Simulation summary

DD-RSH-CAM gives the point defect As_Mg in MgZnSe2 (P-4m2) (an ordered alloy) a closest arsenic–selenium distance, charge state +3 of 2.35 angstrom, an off-center displacement of As (charge state +3) of 0.01 angstrom, a closest arsenic–selenium distance, charge state +2 of 2.46 angstrom, an off-center displacement of As (charge state +2) of 0.01 angstrom, a closest arsenic–selenium distance, charge state 0 of 2.53 angstrom and an off-center displacement of As (charge state 0) of 0.68 angstrom.